According to DFT-PBEsol, a single Ti adatom at a B step (with a triangular microfacet) of Ir(111) has an energy at the step's foot relative to the terrace of -0.702 eV. According to RPBE, a single Au atom adsorbed at the B step edge (triangular microfacet) of Ti(0001) has an energy at the step's foot relative to the terrace of -0.173 eV. At the r2SCAN+rVV10 level, a single Fe adatom at an A step (with a square microfacet) of Ni(111) shows an energy at the step's foot relative to the terrace of -0.943 eV. According to DFT-PBEsol, a single tungsten adatom at an A-type step, with its square microfacet, on Re(0001) has an energy at the step's foot relative to the terrace of -1.226 eV. According to RPBE, a single nickel adatom at an A-type step, with its square microfacet, on Cu(111) has an energy at the step's foot relative to the terrace of -0.728 eV. At the r2SCAN+rVV10 level, a single Ru adatom at a close-packed step of Ag(100) (remark: the adatom is metastable, as it's lower once it enters or rearranges the surface) shows an energy at the step's foot relative to the terrace of -0.487 eV. At the DFT-PBEsol level, a single tantalum adatom at an A-type step, with its square microfacet, on Rh(111) (remark: the adatom is metastable, as it's lower once it enters or rearranges the surface) shows an energy at the step's foot relative to the terrace of -1.265 eV. According to r2SCAN+rVV10, a single Au adatom at a B step (with a triangular microfacet) of Zn(0001) (remark: the adatom is metastable, as it's lower once it enters or rearranges the surface) has an energy at the step's foot relative to the terrace of -1.049 eV. According to DFT-PBEsol, a single Pd adatom at a close-packed step of Al(100) has an energy at the step's foot relative to the terrace of -0.254 eV. According to DFT-PBEsol, a single bismuth adatom at an A-type step, with its square microfacet, on Pt(111) has an energy at the step's foot relative to the terrace of -0.791 eV.